RPBE run on Ru diffusion along the coincidence interface of Cu(111) with Ti(0001), matched at 4:3 surface cells, rotated by 30°, Ti strained by -0.6% and -0.6% (remark: the same calculation in r2SCAN missed its lab check; an idealized interface; metastable, as the host can rebuild around the defect; the defect probably lies lower away from the interface) finished: segregation energy from its most stable site in bulk Cu (negative if bound) = -1.12 eV
DFT (PBEsol) run on germanium diffusion along the CSL heterointerface of Cu(111) and Ta-terminated TaN(0001) in the WC structure, matched at 4:3 surface cells, rotated by 30°, TaN strained by -0.6% and -0.6% (remark: the same calculation in r2SCAN missed its lab check; an idealized interface) finished: segregation energy from its most stable site in bulk Cu (negative if bound) = -0.38 eV
r2SCAN meta-GGA run on O diffusion along the Σ11 (332)[1-10] symmetric tilt grain boundary in fcc Cu (remark: this method missed its lab check) finished: segregation energy from its most stable site in bulk Cu (negative if bound) = -1.00 eV